r²SCAN + spin-orbit coupling run on silver cobalt fluoride (Ag3CoF6) (space group Immm) finished: valence spin splitting = 0.00 meV, valence spin splitting coefficient α = 0.00 eV Å, conduction spin splitting = 0.00 meV, conduction spin splitting coefficient α = 0.00 eV Å
r²SCAN + spin-orbit coupling run on lead oxide (PbO2) (space group I4/m) finished: valence spin splitting = 0.00 meV, valence spin splitting coefficient α = 0.00 eV Å, conduction spin splitting = 0.00 meV, conduction spin splitting coefficient α = 0.00 eV Å
r²SCAN + spin-orbit coupling run on CsAgThS3 (space group Cmcm) finished: valence spin splitting = 0.00 meV, valence spin splitting coefficient α = 0.00 eV Å, conduction spin splitting = 0.00 meV, conduction spin splitting coefficient α = 0.00 eV Å
r²SCAN + spin-orbit coupling run on NaPbIF2 (space group Cmcm) finished: valence spin splitting = 0.00 meV, valence spin splitting coefficient α = 0.00 eV Å, conduction spin splitting = 0.00 meV, conduction spin splitting coefficient α = 0.00 eV Å
r²SCAN + spin-orbit coupling run on protactinium niobium oxide (PaNbO5) (space group P222_1) finished: valence spin splitting = 0.00 meV, valence spin splitting coefficient α = 0.09 eV Å, conduction spin splitting = 13 meV
r²SCAN + spin-orbit coupling run on Cs2 Li1 P1 S4 (space group P-1) finished: valence spin splitting = 0.00 meV, valence spin splitting coefficient α = 0.00 eV Å, conduction spin splitting = 0.00 meV, conduction spin splitting coefficient α = 0.00 eV Å
r²SCAN + spin-orbit coupling run on ZnTiTeO6 (space group P-31c) finished: valence spin splitting = 0.00 meV, valence spin splitting coefficient α = 0.00 eV Å, conduction spin splitting = 0.00 meV, conduction spin splitting coefficient α = 0.00 eV Å
r²SCAN + spin-orbit coupling run on LaBi3O4Cl4 (space group Amm2) finished: valence spin splitting = 12 meV, valence spin splitting coefficient α = 0.19 eV Å, conduction spin splitting = 56 meV, conduction spin splitting coefficient α = 0.84 eV Å
r²SCAN + spin-orbit coupling run on Ge1 O6 Si2 (space group C2/c) finished: valence spin splitting = 0.00 meV, valence spin splitting coefficient α = 0.00 eV Å, conduction spin splitting = 0.00 meV, conduction spin splitting coefficient α = 0.00 eV Å
r²SCAN + spin-orbit coupling run on As2 Na8 Se1 (space group C2/m) finished: valence spin splitting = 0.00 meV, valence spin splitting coefficient α = 0.00 eV Å, conduction spin splitting = 0.00 meV, conduction spin splitting coefficient α = 0.00 eV Å
r²SCAN + spin-orbit coupling run on Br6 Cd1 Ge1 Rb2 (space group R-3) finished: valence spin splitting = 0.00 meV, valence spin splitting coefficient α = 0.00 eV Å, conduction spin splitting = 0.00 meV, conduction spin splitting coefficient α = 0.00 eV Å
r²SCAN + spin-orbit coupling run on strontium calcium arsenide (Sr2Ca3As4) (space group P2_1/c) finished: valence spin splitting = 0.00 meV, valence spin splitting coefficient α = 0.00 eV Å, conduction spin splitting = 0.00 meV, conduction spin splitting coefficient α = 0.00 eV Å